Computed values

γ-FeSi2, (110)-oriented surface, 9.4 Å film; WC; D(E) averaged from about 0.2 eV below to about 0.2 eV above E_F: 0.704 states/eV per atom
OsBiSe (P2_1/c, no. 14), (010)-oriented surface, 12.8 Å film; HISS; E_vac − E_VBM: 4.9 eV
V4W5 (C2/m, no. 12); HSE; D(E) averaged from about 0.2 eV below to about 0.2 eV above E_F: 0.584 states/eV per atom
Mg3Ge2 (P4_32_12, no. 96), (100)-oriented surface, 10.6 Å film; r²SCAN; computed electronic band gap: 0.0 eV
Ga5AlN3As3 (P31m, no. 157); WC (remark: doubtful: it includes the strain energy of another functional's geometry); formation enthalpy: -0.2 eV per atom
Y3GeTe2 (C2/m, no. 12), I_{Te} (site 1 of 3), 1 in 12; LDA (remark: doubtful: it includes the strain energy of another functional's geometry); ΔE_sub: 0.7 eV
CdInSbS (R3m, no. 160), (11-20)-oriented surface, 6.6 Å film; r²SCAN; E_vac − E_VBM: 5.3 eV
Sr2RhPtN (P4/mmm); GAM; D(E) averaged from about 0.4 eV below to about 0.4 eV above E_F: 0.415 states/eV per atom
Mg4ZrTi3O12 (P-1, no. 2); rSCAN (remark: doubtful); electron band mass: 1.03 m_0
Ga2Te5 (I4/m), (101) surface, 15.4 Å film; rSCAN; E_vac − E_VBM: 5.4 eV
Ca3SiO5 (P63mc); HSE; computed largest gap near E_F: 4.367 eV; computed energy of the lowest unoccupied state relative to the highest occupied state: 4.367 eV
BaCdP2O7 (P-1, no. 2), neutral P_{Cd}, 44-atom cell, from the pure elements; SevenNet-l3i5+D3(BJ) (machine-learned potential); ΔE_f: 2.5 eV
Ba2SrIn (I-4, no. 82); GGA-PBEsol; formation enthalpy: -0.2 eV per atom
ScPd7P2 (I4/mmm, no. 139); r2SCAN+rVV10; D(E) averaged from about 0.4 eV below to about 0.4 eV above E_F: 0.352 states/eV per atom
Ba3Mg4La (P4/mmm), (110) surface, 5.9 Å film; r²SCAN; D(E) averaged from about 0.2 eV below to about 0.2 eV above E_F: 1.250 states/eV per atom
Ni3Sb2As2 (P21/c), (010) surface, 15.9 Å film; BLYP (remark: doubtful: it includes the strain energy of another functional's geometry); γ_surf: 0.5 J m-2
GaAlAsSb (Pmm2, no. 25), (100)-oriented surface, 10.5 Å film; HSE; average nearest-neighbor distance ⟨d_NN⟩: 2.518 Å; extent of the slab's atomic coordinates along the surface normal: 9.101 Å; minimum nearest-neighbour distance: 2.428 Å
Cs2Ni3S4 (P6_3/mmc, no. 194); DD-r2SCANH; computed largest gap near E_F: 2.632 eV; computed energy of the lowest unoccupied state relative to the highest occupied state: 2.632 eV
Ba2Au4AgZn3 (C222), Sr substituting for Ba, 1 in 6; r²SCAN; D(E) averaged from about 0.4 eV below to about 0.4 eV above E_F: 0.392 states/eV per atom
CaLa2CoBi (P4/mmm, no. 123), neutral V_{La}, 30-atom cell; HSE12; D(E) averaged from about 0.4 eV below to about 0.4 eV above E_F: 0.419 states/eV per atom
ZrIr2Pt (P4/mmm), neutral Ir vacancy, 32-atom cell; r²SCAN; average outward movement of the atoms coordinating the defect site: -0.011 Å; maximum displacement of a host atom from its unrelaxed position: 0.078 Å
BaFeCoP2 (I-4m2, no. 119), neutral Fe_{Co}, 25-atom cell, from the pure elements; r²SCAN; ΔE_f: 0.4 eV
Mg3Zn18S9P2Te10 (Cm, no. 8), close pair; r²SCAN (remark: doubtful: the k-mesh, or the interpolation on it, may be too coarse); pair interaction energy E_int (negative values indicate attraction): 0.104 eV
CuTa2O6 (Imm2, no. 44); r²SCAN; computed electronic band gap: 1.1 eV; vs measured: CuTa2O6 (phase not stated): band gap 2.4 eV
MgCN2 (R-3m, no. 166), (10-10)-oriented surface, 4.7 Å film; HISS; E_vac − E_VBM: 4.8 eV
Ga5AlAs4Sb2 (Pmm2, no. 25), Ge_{Ga} (site 2 of 5), 1 in 10; GGA-PBEsol; computed energy of the lowest unoccupied state relative to the highest occupied state: 0.000 eV
NbW3S5Te3 (P3m1); rev-vdW-DF2; D(E) averaged from about 0.4 eV below to about 0.4 eV above E_F: 0.297 states/eV per atom
CsNaSb (I4/mmm), (100) surface, 5.5 Å film; r²SCAN (remark: doubtful: the gap is so narrow that the bands may be crossed or inverted); computed minimum vertical band gap: 0.052 eV
Sr2PdO4 (Pbam, no. 55), (010)-oriented surface, 4.9 Å film; HSE; electron affinity: 2.4 eV
Na2WO4 (R-3, no. 148); GGA-PBEsol; highest phonon frequency at q = 0 for the cell used in the calculation: 934.0 cm⁻¹
CoAu2CuSn4 (P3m1, no. 156), neutral Cu_{Au} (next to 1 Au, 1 Cu and 6 Sn), 32-atom cell; r2SCAN+SOC; D(E) averaged from about 0.4 eV below to about 0.4 eV above E_F: 0.453 states/eV per atom
NiCuS4, Cl_{S} (site 2 of 2) in a sheet, 1 in 24; r2SCAN+rVV10; D(E) averaged from about 0.4 eV below to about 0.4 eV above E_F: 0.429 states/eV per atom